{"formula": "YAuSi", "sg": "P-62m", "case": "(10-10) surface, 18.0 Å film", "xc": "LDA", "remark": "doubtful: it includes the strain energy of another functional's geometry", "surface energy [J/m²]": 1.9}
{"formula": "(110)-oriented tetragonal Ta₅Nb₄Ru surface", "sg": "No. 123", "case": "9.1 Å thick", "xc": "HSE06", "remark": "doubtful: it includes the strain energy of another functional's geometry", "surface energy [J/m²]": 2.5}
{"formula": "(101̄1)-oriented trigonal Ag₂Cr₂TiSe₆ surface", "sg": "No. 162", "case": "8.3 Å thick", "xc": "PBEsol", "surface energy [J/m²]": 0.6}
{"formula": "VMo4", "sg": "C2/m", "case": "(001) surface, 8.0 Å film", "xc": "PET-MAD-S 1.6 (machine-learned potential)", "surface energy [J/m²]": 3.4}